Q: What does DFT (PBEsol) give for Cd6S3SeTe2 (space group P3m1)?
A: The formation energy is -0.51 eV atom⁻¹.

Q: What does MVS give for LiSrSb (space group P$\bar{6}$m2)?
A: The hole effective mass (harmonic mean over directions) is 0.433 m_0.

Q: What does r2SCAN meta-GGA give for VWTiC$_3$ (space group P3m1) (-0.5% equibiaxial strain in (10$\bar{1}$0))?
A: The density of states N(E) averaged over approximately E$_F$ ± 0.2 eV is 0.458 states/eV per atom, the elastic strain energy is 1.047 meV per atom and the average in-plane stress (σ$_{xx}$ + σ$_{yy}$)/2 (tensile > 0) is -3.415 GPa.

Q: What does vdW-DF3-opt2 give for ZnAuTi$_4$ (space group P4/mmm)?
A: The average volume per atom is 16.3 Å^3/atom.

Q: What does WC give for ordered Ge$_{0.75}$Si$_{0.25}$O$_2$ (space group Pmmm)?
A: The average volume per atom is 9.2 Å^3/atom.

Q: What does PET-MAD-S 1.6 (machine-learned potential) give for ordered Sc$_{0.5}$In$_{0.25}$Al$_{0.25}$N (space group R$\bar{3}$m) (+2% [0001] uniaxial strain)?
A: The elastic strain energy is 5.575 meV per atom and the tension-positive uniaxial stress is 8.179 GPa.

Q: What does LAK give for ZrNbC (space group P-62m) (remark: doubtful: it includes the strain energy of another functional's geometry)?
A: The formation energy is -0.07 eV atom⁻¹.

Task: estimate the SevenNet-l3i5 (machine-learned potential) result for GaNiCaSr (space group R3m).
Answer: C44 4.96 GPa, isotropic Poisson ratio (VRH) 0.275, polycrystalline longitudinal sound velocity 2.506 km s⁻¹, S-wave velocity of the polycrystalline material 1.395 km s⁻¹ and θ$_D$ from elastic constants 148.8 K

Q: What does Stillinger-Weber (force field) give for CdHg2S2Se (space group Cmc21) (remark: without LO-TO splitting)?
A: The top zone-centre optical mode is 354 1/cm.

Task: estimate the HSE06 hybrid DFT result for FeLu$_2$KO$_6$ (space group R$\bar{3}$).
Answer: largest local spin magnetic moment μ$_{spin}$ 2.808 μ_B

Q: What does LDA (VWN) give for AlCuMo$_2$ (space group I4/mmm)?
A: The density of states N(E) averaged over approximately E$_F$ ± 0.2 eV is 0.556 states/eV per atom and the average Fermi velocity is 5.215 10⁵ m/s.

Task: estimate the HSE06 hybrid DFT result for LiNO₂ (space group Imm2, #44).
Answer: calculated E$_g$ 4.12 eV

Task: estimate the r²SCANh result for Sn$_2$RbCsO$_3$ (space group C2).
Answer: calculated E$_g$ 2.27 eV

Task: estimate the r2SCAN meta-GGA result for InZn$_2$NO$_2$ (space group Cmc2$_1$).
Answer: calculated min. direct gap 0.701 eV

Q: What does HSE06 hybrid DFT give for SnZnCu$_2$Se$_2$Te$_2$ (space group Fmm2)?
A: The formation energy is -0.42 eV atom⁻¹.

Task: estimate the PET-MAD-S 1.6 (machine-learned potential) result for Al$_2$In$_2$N$_3$As (space group Cm).
Answer: formation energy -0.51 eV atom⁻¹

Task: estimate the LAK result for GeSi3O8 (space group C2/m).
Answer: average volume per atom 8.2 Å^3/atom

Task: estimate the r2SCAN meta-GGA result for ordered CdSe$_{0.5}$S$_{0.5}$ (space group P3m1) ((4+4) SL).
Answer: average volume per atom 27.1 Å^3/atom

Q: What does r2SCAN meta-GGA give for Cu2ZnSiS2Se2 (space group Fmm2) (at 4 GPa)?
A: The calculated E$_g$ is 1.42 eV.

Task: estimate the HSE06 hybrid DFT result for ordered Rb$_{0.5}$K$_{0.5}$F (space group Fm$\bar{3}$m).
Answer: density 3.667 g/cm^3, mean nearest-neighbour distance 2.881 Å, lattice parameter a 6.653 Å and mean bond length between the F site and its 8 nearest neighbours 2.881 Å

Q: What does WC give for Ti3WCo2 (space group P4/mmm)?
A: The density of states N(E) averaged over approximately E$_F$ ± 0.4 eV is 0.953 states/eV per atom.

Q: What does DFT (PBEsol) give for ZnRbP (space group P$\bar{6}$m2)?
A: The θ$_D$ from elastic constants is 291.6 K.

Task: estimate the HSE06 hybrid DFT result for In$_3$P$_2$Sb (space group P$\bar{4}$m2).
Answer: formation energy -0.26 eV atom⁻¹

Q: What does vdW-DF3-opt1 give for Rh$_3$HfTi$_2$ (space group P4/mmm) (cell parameters taken from Ti$_2$NbRh$_3$)?
A: The density of states N(E) averaged over approximately E$_F$ ± 0.2 eV is 0.919 states/eV per atom.

Q: What does PBEsol+DMFT give for ZnRh$_2$Ta (space group Pmmm)?
A: The calculated E$_g$ is 0.00 eV.

Q: What does WC give for Zn$_4$Pt$_3$Rh (space group P4/mmm) ([100]–[001] shear strain: +4.5%)?
A: The calculated E$_g$ is 0.00 eV.

Q: What does DFT-LDA give for Ag2CdSiS3Te (space group Cm)?
A: The electron effective mass is 0.13 m_0.

Q: What does r2SCAN meta-GGA give for La3SnC (space group Imm2) (on the lattice of La3SnO)?
A: The density of states N(E) averaged over approximately E$_F$ ± 0.2 eV is 0.681 states/eV per atom.

Q: What does BEEF-vdW give for Sr2BiCl (space group R-3m)?
A: The θ$_D$ from elastic constants is 142.9 K.

Task: estimate the r2SCAN meta-GGA result for ordered AuGaSe$_{0.5}$S$_{1.5}$ (space group Cm) (remark: without LO-TO splitting).
Answer: top zone-centre optical mode 371 1/cm

Task: estimate the DFT-LDA result for AuKCsSb (space group Ama2) (remark: doubtful).
Answer: hole effective mass (harmonic mean over directions) 1.095 m_0

Task: estimate the DFT (PBEsol) result for ZnCd$_2$CaTe$_4$ (space group R3m) (remark: doubtful).
Answer: mean electronic dielectric constant ε$_∞$ 7.639 and directionally averaged long-wavelength refractive index 2.764